Calculated properties

MoBiF6 (R-3), (10-10) surface, 4.9 Å film | WC (remark: doubtful: it includes the strain energy of another functional's geometry) | surface energy: 0.34 J/m²
Nb4Pd9Pt3 (Cm, No. 8) | BEEF-vdW | volume: 15.9 Å³ per atom
SiS2, Ga_Si in a sheet, 11.1% Ga-doped | WC (remark: doubtful) | net spin moment of the cell: 0.500 μB | largest spin moment on one atom: 0.031 μB
rhombohedral HoOF (10-11), 9.7 Å thick film | HSE06 | largest spin moment on one atom: 3.939 μB
antiperovskite Ce3AlC, Sn_Al, on 1 of 8 sublattice sites | PBEsol | substitution energy: -1.41 eV
Ru4RhAl5, thin (110)-oriented layer, thickness ≈ 9 Å, indexed as {310} in the underlying cubic cell, Pt substituted for the outermost Al | HSE06 | density of states within about 0.2 eV of the Fermi level: 0.548 states/eV per atom
Cs2HfBrI5 (I4mm), neutral Hf interstitial, 36-atom cell | DD-r2SCANH (remark: doubtful) | calculated widest gap near the Fermi level: 1.206 eV | calculated gap between filled and empty levels: 1.206 eV
Fe6CoNi5Pt2 (Amm2) | r2SCAN | volume: 12.0 Å³ per atom
Ca5Zn4Ge, thin (110)-oriented layer, film thickness ~10 Å, plane indexed on the ordered lattice, Mg replacing the outermost Ca atoms | HSE06 | density of states within about 0.2 eV of the Fermi level: 0.407 states/eV per atom
V3B4 (010) (Immm, No. 71), 4.5 Å thick film | HSE06 | work function: 4.65 eV
MnAu8Cu2 (C2/m) | r2SCAN | lowest optical phonon at the zone centre (negative if imaginary): 49.40 cm⁻¹
InSiTe3 (P-31m, No. 162), Be_Si, on 1 of 6 sublattice sites | rVV10 | calculated gap between filled and empty levels: 0.000 eV
Cs2BaCd2Te4 (010) (C2/m, No. 12), 4.7 Å thick film | PBEsol | surface energy: 0.26 J/m²
ScNbPt2Sn2 (Pmn21, No. 31), neutral Sc_i, simulation box of 24 atoms | PBEsol (remark: doubtful: the moment doesn't fit the electron count, so bands are partly filled on this k-mesh) | net spin moment of the cell: 1.667 μB | largest spin moment on one atom: 0.748 μB
ZrPt4S5Se5 (Cm, No. 8), isolated sheet, layer number N = 1 | r2SCAN+D3(BJ) | energy of formation: -0.62 eV per atom
Ti2Bi (I4/mmm, No. 139) | r2SCAN | density of states within about 0.4 eV of the Fermi level: 1.109 states/eV per atom
Au3Ag2In3 (C2/m, No. 12), Mg_In (next to 4 Ag and 6 Au), on 1 of 9 sublattice sites | r2SCAN+SOC (remark: doubtful: it includes the strain energy of another functional's geometry) | substitution energy: -0.75 eV
YScCu2Ga2 (P-3m1, No. 164) | PBEsol | density of states within about 0.2 eV of the Fermi level: 0.492 states/eV per atom | shear modulus (Hill average): 61.29 GPa | Young's modulus (Hill average): 152.1 GPa | elastic constant C11: 212.2 GPa | elastic constant C12: 67.84 GPa | elastic constant C13: 48.74 GPa
CaTi2Ga4 (I4/mmm, No. 139), neutral Ga_i, simulation box of 28 atoms | SOGGA | density of states within about 0.4 eV of the Fermi level: 0.699 states/eV per atom
L21 TaCo2Al, vanadium substitutional on cobalt, on 1 of 16 sublattice sites | r2SCAN | lattice constant a: 5.947 Å | mean distance from the doped site to its 8 nearest neighbours: 2.626 Å | change in volume per atom: 1.338 %
Zr4Co7Ge3Si3 (R3m, No. 160), neutral V_Zr (13-fold site), 34-atom cell, chemical potentials of the pure elements | r2SCAN | defect formation energy: 3.96 eV
Sc2PdSi2, thin (100)-oriented layer, ≈13-Å-thick layer, indices in the ordered crystal's lattice basis | rev-vdW-DF2 | density of states within about 0.2 eV of the Fermi level: 0.640 states/eV per atom
YCu6Ga6 (C2/m, No. 12), neutral V_Cu (site 2 of 2), simulation box of 26 atoms | HSE06 | density of states within about 0.4 eV of the Fermi level: 0.227 states/eV per atom
Ca6Al2O (C2/m, No. 12) | HSE06 | density of states within about 0.4 eV of the Fermi level: 0.541 states/eV per atom